Simulation summary

| Crystal | System | Theory | Remark | lg(r_net / s⁻¹) per site, competing pathways excluded, T = 150 °C | lg(r_net / s⁻¹) per site, competing pathways excluded, T = 250 °C | lg(r_net / s⁻¹) per site, competing pathways excluded, T = 350 °C |
|---|---|---|---|---|---|---|
| bare (0001) face of ruthenium | reaction HfCl4 → HfCl3* + Cl* at a full inhibitor layer of diethyl disulfide (bound by Et2S2 → 2 C2H5S*; 2.5 per nm²), less one molecule per cell,, 1.57 nm² cell, gas at 10 Pa | transition-state theory on optB88-vdW//r2SCAN+rVV10 | not checked against measurements; from a constrained structure, not a true saddle; the inhibitors move aside, over an unknown barrier; the product can fall back, so it assumes a further step that takes 1 s; with estimated vibrations | -0.3 | -0.1 | 0.0 |
| bare W(110) | reaction Hf(NMe2)4 → C8H23HfN4* + H* (by C-H scission; Hf(NMe2)4 = tetrakis(dimethylamido)hafnium) at a full inhibitor layer of butylamine (bound by BuNH2 → C4H10N* + ½ H2; 6.1 per nm²), less one molecule per cell,, 1.48 nm² cell, gas at 10 Pa | transition-state theory on optB88-vdW//r2SCAN+rVV10 | not checked against measurements; from a constrained structure, not a true saddle; the final products' energy is unknown; with estimated vibrations | -60.4 | -50.1 | -43.2 |
| amorphous SiO2 with 4.1 OH per nm² | reaction O-H* + Hf(MeCp)2Me(OMe) → O-Hf(MeCp)2(OMe)* + CH4 (Hf(MeCp)2Me(OMe) = methoxo(methyl)bis(methylcyclopentadienyl)hafnium) at a full inhibitor layer of butylphosphonic acid (bound by BuPO3H2 + OH* → PC4H10O3* + H2O; 3.4 per nm²), less one molecule per cell,, 1.45 nm² cell, gas at 10 Pa | transition-state theory on HSE06-D3(BJ)//r2SCAN+rVV10 | not checked against measurements; a spectator ligand has slipped on or left its metal; one patch of a glass that a learned potential made; the slab has a lower form; with estimated vibrations | -10.3 | -9.1 | -8.2 |
| amorphous Si3N4 with surface densities of 4.3 NH2 and 4.3 NH per nm² | reaction Mo(CO)6 → MoC6O6(NH2)* (in which the surface's Si-N bond parts, with what it took from the surface in brackets) at a full inhibitor layer of acetylacetone (enol) (bound by Hacac + NH2* → C5H7O2* + NH3; 3.4 per nm²), 1.16 nm² cell, gas at 10 Pa | transition-state theory on optB88-vdW//r2SCAN+rVV10 | not checked against measurements; from a constrained structure, not a true saddle; its edge-sharing tetrahedra may be unusually reactive; one patch of a glass that a learned potential made; the final products' energy is unknown; the slab has a lower form; with estimated vibrations | -46.7 | -37.8 | -31.8 |